TiPtAl in P63/mmc by DFT-r2SCAN => mean atoms-in-molecules (AIM) basin volume for Ti 10.5 Å^3, mean atoms-in-molecules (AIM) basin volume for Pt 29.2 Å^3, mean atoms-in-molecules (AIM) basin volume for Al 7.1 Å^3
C$_{8}$H$_{6}$O$_{4}$S$_{2}$W in P$\bar{1}$ by r2SCAN+rVV10 shifted to the HSE06 gap => n$_{∞}$ 2.08, electronic contribution to the dielectric constant 4.31, optical constant n at 589 nm 2.28, long-wavelength refractive-index anisotropy 0.220, birefringence at a wavelength of 589 nm 0.417, E$_{onset}$ (direct absorption, α = 1/μm) 2.53 eV
Ba$_{6}$Br$_{2}$P$_{2}$S in C2/m by r2SCAN+rVV10 => heat of formation -1.8 eV/atom
GeSSe in P2$_{1}$/c by r2SCAN + spin-orbit coupling => hole-band spin splitting 0.00 meV, coefficient α of the SOC-induced valence-band spin splitting 0.00 eV Å, magnitude of the conduction-band spin splitting 0.00 meV, conduction-band spin-splitting coefficient α 0.00 eV Å